Simulation summary

## tetragonal EuCuSeF (P4/nmm, #129)
r2SCAN+rVV10 results
bulk modulus: 73 GPa

## orthorhombic ScSeI (Pmmn, #59)
r2SCAN+rVV10 results
volume: 30.8 Å³ per atom

## cubic Sc2IrAl (Fm-3m, #225)
PBE results
density: 7.15 g/cm³
energy above competing phases: 28 meV/atom
cohesive energy: 5.48 eV/atom
states at Fermi level: 0.38 per eV per atom

## tetragonal NaLiCrAs (P4/nmm, #129)
r2SCAN results
magnetic moment: 0.00 μB per atom